dimorphite (As4S3) by r2SCAN+rVV10 → energy above the convex hull 16 meV atom⁻¹, atomisation energy per atom 3.19 eV/atom, ρ_calc 3.55 g cm⁻³; vs observed: density 3.51 g/cm³ (dimorphite I)